DFT results

alpha-Ti, ε_[0001] = -1%, uniaxial by HSE06 hybrid DFT => density of states within about 0.2 eV of the Fermi energy 0.564 states/eV per atom, Fermi-surface average of v_F 4.295 10⁵ m/s, elastic strain energy 1.029 meV per atom, applied uniaxial stress (σ > 0 for tension) -1.739 GPa
SrCaAu2Al2 (space group P-3m1, No. 164) by DFT-LDA => density of states within about 0.2 eV of the Fermi energy 0.632 states/eV per atom
AlB2-type ZrB2 by DFT (PBEsol) => density of states within about 0.2 eV of the Fermi energy 0.105 states/eV per atom
In4AlPSb4 (space group R3m, No. 160) by SOGGA => density of states within about 0.2 eV of the Fermi energy 0.040 states/eV per atom
RhPdZnAl (space group P4mm, No. 99), under 3 GPa pressure by DFT (PBEsol) => density of states within about 0.2 eV of the Fermi energy 0.296 states/eV per atom, Fermi-surface average of v_F 6.050 10⁵ m/s
TaNbCo (space group Fmmm, No. 69) by r2SCAN+rVV10 => density of states within about 0.2 eV of the Fermi energy 0.822 states/eV per atom
Nb4C3N (space group P4/mmm, No. 123) by HSE06 hybrid DFT => density of states within about 0.2 eV of the Fermi energy 0.328 states/eV per atom
HfNbRuCu (space group Pmmm) by DFT (PBEsol) => density of states within about 0.2 eV of the Fermi energy 0.610 states/eV per atom, Fermi-surface average of v_F 4.600 10⁵ m/s, G_VRH 51.61 GPa, E_Hill 142.4 GPa, directionally averaged bare plasma frequency 5.052 eV, orientation-averaged ρλ product 10.36 10⁻¹⁶ Ω m²
Rh2CoNi (space group C2/m, No. 12) by DFT-LDA => density of states within about 0.2 eV of the Fermi energy 1.617 states/eV per atom, Fermi-surface average of v_F 3.012 10⁵ m/s, spin polarisation near the Fermi level -10.34 %, max. atomic spin moment m_s 1.675 Bohr magnetons
Ti2Ru3IrAl2 (space group P4/mmm, No. 123) by DFT-LDA => density of states within about 0.2 eV of the Fermi energy 0.297 states/eV per atom
YbIn2Sb2 (space group P-3m1, No. 164), using the YbCd2Sb2 cell parameters by PBEsol+SOC => density of states within about 0.2 eV of the Fermi energy 0.464 states/eV per atom
delta-AuSn by HSE06 hybrid DFT => density of states within about 0.2 eV of the Fermi energy 0.316 states/eV per atom, Fermi-surface average of v_F 11.59 10⁵ m/s
CdPbAs2 (space group P-4m2, No. 115) by vdW-DF2 => density of states within about 0.2 eV of the Fermi energy 0.272 states/eV per atom, Fermi-surface average of v_F 3.753 10⁵ m/s, G_VRH 13.01 GPa, E_Hill 34.52 GPa, elastic constant C11 52.35 GPa, elastic constant C12 20.35 GPa
Mn3Co4Pb (space group I4/mmm) by r2SCAN meta-GGA => density of states within about 0.2 eV of the Fermi energy 0.919 states/eV per atom, spin polarisation near the Fermi level 25.02 %, max. atomic spin moment m_s 3.600 Bohr magnetons
LaAgSi (space group I4_1md, No. 109) by r2SCAN meta-GGA => density of states within about 0.2 eV of the Fermi energy 0.649 states/eV per atom
BaCrF6 (space group R-3m), at 12 GPa by r2SCAN+rVV10 (remark: doubtful: the run may have ended in a false, metastable or unconverged electronic or spin state) => density of states within about 0.2 eV of the Fermi energy 0.598 states/eV per atom